Calculated properties

monoclinic Ta2InLuO8 in Cm, monoclinic by SevenNet-0 (machine-learned potential) (remark: without LO-TO splitting) => ω_max(Γ) 871 1/cm
monoclinic In2Ca2SrAs4 in C2/m, monoclinic by HSE06 => V/N 29.3 Å^3/atom
cubic GaFeMn2 by rev-vdW-DF2+SOC (remark: doubtful) => near-Fermi-level density of states (DOS, window half-width ≈ 0.2 eV) 1.010 states/eV per atom, largest atomic spin magnetic moment 2.466 μ_B, largest orbital moment magnitude on any atom 0.032 μ_B
monoclinic ordered Zr1.5Ti0.5PSe2 in Pm, monoclinic by r2SCAN+D3(BJ) => V/N 21.5 Å^3/atom
cubic ZrMgF6 in Fm-3m, cubic by GW (G0W0@r2SCAN) => calculated minimum direct band gap 11.44 eV
hexagonal Te2Se in P6_3mc, hexagonal by r2SCAN+D3(BJ) => V/N 30.4 Å^3/atom
trigonal In2Sc3ErN6 in P3m1, trigonal by PBEsol+SOC => near-Fermi-level density of states (DOS, window half-width ≈ 0.4 eV) 0.416 states/eV per atom, largest atomic spin magnetic moment 2.648 μ_B, largest orbital moment magnitude on any atom 3.793 μ_B
trigonal Pb2SrS3 in P-3m1, trigonal by AM05 => V/N 26.7 Å^3/atom
CdI2-type HfSe2, uniaxially strained by +1.6% along [1-100], zero transverse strain by vdW-DF3-opt1 (remark: without LO-TO splitting) => ω_max(Γ) 212 1/cm
tetragonal PbCdAg2O4 in I-42m, tetragonal by PBEsol => near-Fermi-level density of states (DOS, window half-width ≈ 0.2 eV) 0.328 states/eV per atom
trigonal PNSe in P3_2, trigonal by SevenNet-l3i5 (machine-learned potential) => formation energy per atom 0.01 eV per atom
monoclinic ordered PbSnSeTe0.5S0.5 in Cm, monoclinic by r2SCAN0 => calculated Eg 1.46 eV
tetragonal ordered NaCl0.5Br0.5 in P-4m2, tetragonal by r2SCAN => highest Gamma-point phonon wavenumber of the calculated cell 204.8 1/cm
rhombohedral Ti2InC in R3m, rhombohedral, cell parameters taken from MgTi2C by rev-vdW-DF2 => near-Fermi-level density of states (DOS, window half-width ≈ 0.2 eV) 0.397 states/eV per atom, Fermi-surface average of vF 3.610 10⁵ m/s
rhombohedral ordered Sc0.2Ga0.4Al0.4N in R3m, rhombohedral, -0.5% (0001) biaxial strain by r2SCAN => V/N 11.5 Å^3/atom
tetragonal Pt2RhMo3 in P4/mmm, tetragonal by WC => V/N 14.8 Å^3/atom